| Compound | Symmetry | Method | Result | measured |
|---|---|---|---|---|
| rock-salt YN | Fm-3m | r²SCAN | density 5.82 g/cm³; energy above competing phases -335 meV/atom; cohesive energy 6.42 eV/atom | density 5.87 g/cm³ (cubic), cohesive energy 1197 kJ/mol (heats of formation) |
| Al2MoO5 | C2/c | r²SCAN | density 5.05 g/cm³; energy above competing phases 41 meV/atom; cohesive energy 6.19 eV/atom; states at Fermi level 0.07 per eV per atom | - |
| Mn2Co12P7 | P21/m | r²SCAN | density 7.41 g/cm³; energy above competing phases -1 meV/atom; cohesive energy 4.65 eV/atom; states at Fermi level 0.21 per eV per atom | - |
| Cu15CoFe2Sc18O39 | P-62m | r2SCAN+U | density 4.54 g/cm³; energy above competing phases 24 meV/atom | - |
| Fe10Ge3Si3 | P-62m | r²SCAN | density 7.42 g/cm³; energy above competing phases 109 meV/atom; cohesive energy 4.58 eV/atom; states at Fermi level 0.62 per eV per atom | - |
| CaTa2Ni4 | C2/m | r²SCAN | density 8.93 g/cm³; energy above competing phases 63 meV/atom; cohesive energy 5.44 eV/atom; states at Fermi level 0.49 per eV per atom | - |
| PNO5 | P-1 | r2SCAN+rVV10 | density 2.39 g/cm³; energy above competing phases 15 meV/atom; cohesive energy 4.40 eV/atom | - |
| BaSrCa2Si2 | P21/m | r²SCAN | density 3.15 g/cm³; cohesive energy 3.43 eV/atom | - |
| NbAsS5 | P-1 | r2SCAN+rVV10 | density 3.31 g/cm³; energy above competing phases 23 meV/atom; cohesive energy 4.20 eV/atom | - |
| Zn5Te3Se2 | C2 | r2SCAN+rVV10 | density 5.60 g/cm³; energy above competing phases 14 meV/atom; cohesive energy 2.77 eV/atom | - |
| ZrNi4Ag | F-43m | r²SCAN | density 9.24 g/cm³; energy above competing phases -16 meV/atom; cohesive energy 4.85 eV/atom; states at Fermi level 0.61 per eV per atom | - |
| MgCoSb6 | Pn-3 | r2SCAN+rVV10 | density 6.35 g/cm³; energy above competing phases 159 meV/atom; cohesive energy 2.97 eV/atom; states at Fermi level 0.33 per eV per atom | - |
| tetragonal CrB | I41/amd | r²SCAN | density 6.33 g/cm³; energy above competing phases -60 meV/atom; cohesive energy 5.26 eV/atom; states at Fermi level 0.47 per eV per atom | density 6200 kg/m³ (tetragonal) |
| ZnGeC | R-3m | r²SCAN | density 5.50 g/cm³; energy above competing phases 489 meV/atom; cohesive energy 3.83 eV/atom; states at Fermi level 0.15 per eV per atom | - |
| Ca3NbO5 | C2/m | r²SCAN | density 3.77 g/cm³; energy above competing phases 132 meV/atom; cohesive energy 6.03 eV/atom | - |
| orthorhombic beryllium silicon nitride | Pna21 | r²SCAN | density 3.24 g/cm³; energy above competing phases -143 meV/atom; cohesive energy 5.91 eV/atom | density 3.24 g/cm³ (298 K, X-ray) |